[r2SCAN+U] AgCoF₆ (space group P1̄): formation energy from the elements = -1.64 eV per atom
[PBE+U] manganese monoxide (MnO) (space group I4̄m2): maximum on-site magnetic moment = 4.04 Bohr magnetons, Js = 0.00 T, magnetic energy difference ΔE = E_other − EFM (lowest-energy other order) = -141 meV per magnetic atom; vs experiment: MnO (Fm-3m): ordered moment 4.8 μB (for Mn)
[r²SCAN] EuCu₂ (space group Imma): volume = 19.1 Å³/atom
[r²SCAN] GdCu₃S₃ (space group R3̄): maximum on-site magnetic moment = 6.95 Bohr magnetons, Js = 0.00 T, magnetic energy difference ΔE = E_other − EFM (lowest-energy other order) = -2 meV per magnetic atom
[r²SCAN] o-zirconium ruthenium phosphide: formation energy from the elements = -1.22 eV per atom
[r2SCAN+rVV10] (H3O)4K3Li(SO4)4 (space group Pc): calculated density = 2.15 g/cm^3, E_coh = 4.02 eV per atom
[HSE06] LiAuBr₄ (space group P4̄2c): theoretical bandgap = 2.17 eV
[GGA-PBE] LiCa₂C₃H (space group P4/mbm): total magnetic moment per atom = 0.00 μ_B/atom